DFT (LDA) predicts that a Ga2Se3 monolayer in the α-In2Se3 structural family (at +4% biaxial strain, in a form that is polar, but stacked as AbBaC, on the polar form's lattice) (remark: not checked against measurements) has an energy relative to the polar form of 4.57 meV per 5-atom cell. DFT (LDA) predicts that 2D In2Se3 (monolayer, structure type α-In2Se3) (at +4% biaxial strain, in a form with sixfold metals and the middle anion centred (AbCaB), on the polar form's lattice) (remark: not checked against measurements) has an energy relative to the polar form of 201.98 meV per 5-atom cell. r²SCAN+rVV10 gives an α-In2Se3-type monolayer of Ga2S3 (at -1% biaxial strain, in a form that is polar, but stacked as AbBaC, on the polar form's lattice) (remark: not checked against measurements) an energy relative to the polar form of 6.75 meV per 5-atom cell. DFT-r2SCAN gives an In2S3 monolayer in the α-In2Se3 structural family (at +2% biaxial strain, in a form that is polar, but stacked as AbBaC, on the polar form's lattice) (remark: not checked against measurements) an energy relative to the polar form of 3.30 meV per 5-atom cell.